DFT results

With DFT-r2SCAN, we obtain for Y2TaRu5B2 (space group P4/mbm) a spectral position of the reflectivity minimum of 690 nm and a R at the reflectance dip of 42 %.
Calculations on CaLa₂PdIn₃Ge₂ (space group Amm2) with DFT-r2SCAN (remark: metallic, and in good metals electrons carry most of the heat) yield a K/G of 1.71, a speed of sound (longitudinal) of 4.16 km s⁻¹, a shear sound velocity of 2.39 km s⁻¹, an average speed of sound of 2.65 km s⁻¹, a θ_D of 272 K and a minimum phonon thermal conductivity of 0.59 W m-1 K-1.
Calculations on Zr3Rh4Sn (space group Pm) with DFT-r2SCAN yield a mean atomic volume of 17.8 Å3/atom.
Calculations on intermetallic NiCu₄Zn (space group C2/m) with DFT-r2SCAN yield a g(E_F) of 0.38 per eV per atom.